We ran PBEsol+DMFT on a Pb dopant on a Ge site (next to 6 Pd and 3 Sc) in PdScGe [#157] (1 in every 9 substituted) and found that its long-time d-shell moment in the paramagnet (maximum over sites) is 0.025 Bohr magnetons and its largest instantaneous d-shell magnetic moment is 0.765 Bohr magnetons. We ran r2SCAN+SOC on a (10-10)-oriented CuRh4Sc3 surface [#166] (thickness t = 6.4 Å) and found that its workfunction is 3.86 eV.